Simulation summary

According to MS2, post-perovskite CaPtO<sub>3</sub> has an elastic stiffness constant C<sub>33</sub> of 326 GPa, an elastic stiffness constant C<sub>44</sub> of 69.0 GPa and an elastic stiffness constant C<sub>66</sub> of 89.7 GPa.
At the optB86b-vdW level, CdCl2-type nickel(II) chloride (remark: in its own antiferromagnetic order) shows a net magnetic moment μ of 0.00 μB per atom.